Simulation summary

When C(Si)–C(Si) in beta-silicon nitride [P6_3/m, No. 176] (charge +1, spin 1/2, about Cs symmetry, nucleus: N with 3 Si at 1.73 to 1.74 Å, 2.79 Å from the atom with the most spin, mean of 2 alike) is calculated with r²SCAN on HSE06 geometries (remark: in a test radical the isotropic part was over 25% off the all-electron value), the ¹⁴N isotropic hyperfine coupling constant is 5.56 MHz and the axial part b of the ¹⁴N hyperfine interaction (A∥ = a_iso + 2b) is 3.09 MHz. When B on Ga's site next to interstitial N in wurtzite GaN [P63mc] (charge +2, spin 1/2, about Cs symmetry, nucleus: N with 1 B at 1.46 Å and 3 Ga at 1.94 to 2.07 Å, 2.41 Å from the atom with the most spin) is calculated with DD-PBE0 on HSE06 geometries, the ¹⁴N isotropic hyperfine coupling constant is 5.93 MHz, the axial part b of the ¹⁴N hyperfine interaction (A∥ = a_iso + 2b) is 1.35 MHz, the C_Q(¹⁴N) is -1.21 MHz and the N↑ − N↓ in the atom's Voronoi cell is 0.022 electrons.